{"compound": "tetragonal Cu2Ti3", "space_group": "I4/mmm", "system": "(110) slab, thickness t = 6.5 Å", "method": "HSE06", "density of states N(E) averaged over approximately E_F ± 0.2 eV [states/eV per atom]": 0.709}
{"compound": "B2 CoFe", "system": "substitutional arsenic impurity at the cobalt site (As_Co), site fraction 1/16", "method": "PBEsol", "ΔE_sub [eV]": 0.4}
{"compound": "tetragonal CuPt2Ti", "space_group": "I4/mmm", "method": "PBEsol", "atomic volume [Å^3/atom]": 14}
{"compound": "In5Sn2Bi4", "space_group": "P2/m", "method": "PBEsol", "heat of formation [eV/atom]": 0.0}
{"compound": "rhombohedral In4MnS8Sn", "space_group": "R3m", "system": "neutral sulfur vacancy (V_S) (next to 3 In and 1 Sn), 28 atoms/cell", "method": "PBEsol+DMFT", "remark": "not the ground state", "long-time d-shell moment in the paramagnet (maximum over sites) [μ_B]": 4.089, "largest instantaneous d-electron local moment [μ_B]": 4.179}
{"compound": "cubic As3Sc4Se", "space_group": "Pm-3m", "system": "substitutional bromine impurity at the selenium site (Br_Se), site fraction 1/4", "method": "SG4", "density of states N(E) averaged over approximately E_F ± 0.4 eV [states/eV per atom]": 0.272}
{"compound": "monoclinic ordered Ge0.125Si0.875", "space_group": "P2/c", "system": "neutral silicon vacancy (V_Si) (site 4 of 4), 32-site supercell, μ_Si at the Si-rich limit", "method": "r²SCAN", "formation energy E_f [eV]": 4.0}
{"compound": "D022 NbPd3", "space_group": "I4/mmm", "method": "r²SCAN+SOC", "density of states N(E) averaged over approximately E_F ± 0.4 eV [states/eV per atom]": 0.475}